First-principles data

When Tm<sub>2</sub>NdRb<sub>3</sub>O<sub>6</sub> (space group C2/m) is calculated with r²SCAN, the nearest neighbours (Tm–O) is 2.28 Å, the nearest neighbours (Nd–O) is 2.40 Å and the nearest neighbours (Rb–O) is 2.85 Å. When NiTi<sub>3</sub> (space group Cmcm) is calculated with r²SCAN, the nearest neighbours (Ti–Ni) is 2.50 Å and the nearest neighbours (Ti–Ti) is 2.75 Å. When TlNi2SbO6 (space group R3) is calculated with r2SCAN+U, the nearest neighbours (Sb–O) is 1.98 Å, the nearest neighbours (Ni–O) is 2.03 Å and the nearest neighbours (Tl–O) is 2.17 Å. When RhMgGe<sub>4</sub> (space group I4/mcm) is calculated with r²SCAN, the nearest neighbours (Ge–Ge) is 2.57 Å, the nearest neighbours (Rh–Ge) is 2.62 Å and the nearest neighbours (Mg–Rh) is 2.78 Å. When HgAgI (space group Pm) is calculated with r2SCAN+rVV10, the nearest neighbours (Ag–I) is 2.79 Å and the nearest neighbours (Ag–Hg) is 2.92 Å. We ran r²SCAN on ScMnSe<sub>3</sub> (space group R-3) and found that its nearest neighbours (Mn–Se) is 2.57 Å and its nearest neighbours (Sc–Se) is 2.68 Å. We ran r²SCAN on PuNp<sub>3</sub>O<sub>8</sub> (space group Pm-3m) and found that its nearest neighbours (Np–O) is 2.35 Å and its nearest neighbours (Pu–O) is 2.35 Å. When CrVB<sub>4</sub> (space group I-4m2) is calculated with r²SCAN, the nearest neighbours (B–B) is 1.71 Å, the nearest neighbours (Cr–B) is 2.28 Å and the nearest neighbours (V–B) is 2.29 Å. We ran r²SCAN on Ta5Ru (space group C2/m) and found that its nearest neighbours (Ta–Ru) is 2.77 Å and its nearest neighbours (Ta–Ta) is 2.80 Å. When Sn<sub>3</sub>AgY<sub>5</sub> (space group P6<sub>3</sub>/mcm) is calculated with r²SCAN, the nearest neighbours (Y–Ag) is 2.99 Å and the nearest neighbours (Y–Sn) is 3.13 Å. When KGeCO<sub>7</sub>P (space group P2<sub>1</sub>) is calculated with r²SCAN, the nearest neighbours (C–O) is 1.22 Å, the nearest neighbours (P–O) is 1.52 Å, the nearest neighbours (Ge–O) is 1.83 Å and the nearest neighbours (K–O) is 2.73 Å. We ran r2SCAN+U+rVV10 on C8H16Mn3N6O16 (space group P-1) and found that its nearest neighbours (O–H) is 0.97 Å, its nearest neighbours (C–O) is 1.24 Å, its nearest neighbours (N–N) is 1.33 Å, its nearest neighbours (C–N) is 1.34 Å and its nearest neighbours (Mn–O) is 2.13 Å. We ran r²SCAN on Cu<sub>5</sub>ZrY<sub>4</sub> (space group P4/mmm) and found that its nearest neighbours (Zr–Cu) is 2.80 Å and its nearest neighbours (Y–Cu) is 2.98 Å. When HfTlS<sub>2</sub>Cl (space group P2<sub>1</sub>/m) is calculated with r2SCAN+rVV10, the nearest neighbours (Hf–Cl) is 2.43 Å, the nearest neighbours (Hf–S) is 2.50 Å and the nearest neighbours (Tl–S) is 3.18 Å. We ran r2SCAN+U on CoSeO3·2H2O (space group P2_1/c, #14) and found that its nearest neighbours (H–O) is 0.97 Å, its nearest neighbours (Se–O) is 1.70 Å and its nearest neighbours (Co–O) is 2.04 Å. We ran r²SCAN on NiTa<sub>4</sub>Si (space group P4/mcc) and found that its nearest neighbours (Ni–Ni) is 2.45 Å, its nearest neighbours (Si–Si) is 2.45 Å and its nearest neighbours (Ta–Ni) is 2.60 Å. We ran r2SCAN+rVV10 on Ba<sub>4</sub>GeBr<sub>4</sub> (space group C2/m) and found that its nearest neighbours (Ba–Ge) is 3.13 Å and its nearest neighbours (Ba–Br) is 3.25 Å. We ran r²SCAN on Ag<sub>5</sub>SF<sub>4</sub> (space group I4/m) and found that its nearest neighbours (Ag–F) is 2.26 Å and its nearest neighbours (Ag–S) is 2.46 Å. We ran r2SCAN+rVV10 on RbAcGeSe4 (space group P21/m) and found that its nearest neighbours (Ge–Se) is 2.32 Å, its nearest neighbours (Ac–Se) is 3.12 Å and its nearest neighbours (Rb–Se) is 3.51 Å. We ran r²SCAN on HfCo2Ir (space group P4/mmm) and found that its nearest neighbours (Co–Co) is 2.65 Å and its nearest neighbours (Hf–Ir) is 2.65 Å. When La3NiGa3Ge2 (space group P-62m) is calculated with r²SCAN, the nearest neighbours (Ni–Ga) is 2.69 Å, the nearest neighbours (La–Ni) is 2.90 Å and the nearest neighbours (Ga–Ge) is 2.95 Å. When InSb<sub>2</sub>Te (space group C2/m) is calculated with r2SCAN+rVV10, the nearest neighbours (Sb–Sb) is 2.91 Å, the nearest neighbours (In–Sb) is 2.98 Å and the nearest neighbours (In–Te) is 3.11 Å. When UCuNaS<sub>3</sub> (space group Cmcm) is calculated with r²SCAN, the nearest neighbours (Cu–S) is 2.28 Å, the nearest neighbours (U–S) is 2.72 Å and the nearest neighbours (Na–S) is 2.97 Å. We ran r2SCAN+rVV10 on C10H10AuN2O2S8 (space group P2_1/c, #14) and found that its nearest neighbours (H–O) is 0.97 Å, its nearest neighbours (H–C) is 1.09 Å, its nearest neighbours (N–C) is 1.36 Å, its nearest neighbours (C–C) is 1.38 Å, its nearest neighbours (C–S) is 1.65 Å and its nearest neighbours (Au–S) is 2.33 Å.